Simulation summary

r2SCAN+rVV10 gives the (011) surface of Ba4Fe3Se10 [P21/c] (ending in Ba over Se) a surface energy of 0.53 J/m2.
r2SCAN+rVV10 gives a random alloy of SiS0.5Se1.5 [Ibam] a volume of 27.2 Å³/atom.
r2SCAN with HSE06 band edges predicts that S_i in Y2OS2 [P2_1/c] (remark: further charges may be stable) has a transition level above valence band (+2/0) of 0.54 eV, a transition level below conduction band (+2/0) of 3.04 eV, a transition level above valence band (0/-2) of 2.58 eV and a transition level below conduction band (0/-2) of 1.00 eV.
HSE06 predicts that huntite CaMg3(CO3)4(10-11) surface (O termination above O and Mg, from the bulk band edges) has an ionization energy of 8.11 eV.
r2SCAN predicts that a dilute Cu solute in Ca3Ag8 [Im-3m] (remark: it replaces Ag) has a heat of solution at saturation of 0.22 eV and a change of volume of -5.8 Å³ per solute atom.
HSE06 gives BaBiO2Cl(130) surface [Cmcm] (BiO2Cl termination above Ba, from the bulk band edges) an electron affinity of 1.24 eV.
r2SCAN gives 6H-perovskite Ba3MgRu2O9(10-10) surface (Ba2O2 (out of Ba2Ru2O2) termination above 2 O, 2 Ru (out of Ba2Ru2O2) and 4 O, from the bulk band edges) an electron affinity of 2.04 eV.
HSE06 predicts that Al vacancy in CuAl3P2Se2 [P-4m2] (site 2f at 0.5 0.5 0.26) has a transition level above valence band (-2/-3) of 1.08 eV and a transition level below conduction band (-2/-3) of 0.83 eV.
r2SCAN+rVV10 gives SrRhSb(001) surface [P2_1/c] (Sb termination above Sr) an outer atoms move out from slab middle (Sb) of 0.41 Å.
r2SCAN+rVV10 with HSE06 band edges gives Cu_Sr in SrCuSb [P6_3/mmc] a transition level above valence band (0/-1) of 0.01 eV and a transition level below conduction band (0/-1) of 0.40 eV.
r2SCAN predicts that Ti3S4(11-20) surface [P6_3/m] (half a plane of S termination above Ti) has an outer atoms move out from slab middle (S) of 0.09 Å.
r2SCAN+U gives strontium molybdenum trioxide [P4/mmm] a nearest neighbours (Mo–O) of 1.95 Å and a nearest neighbours (Sr–O) of 2.82 Å.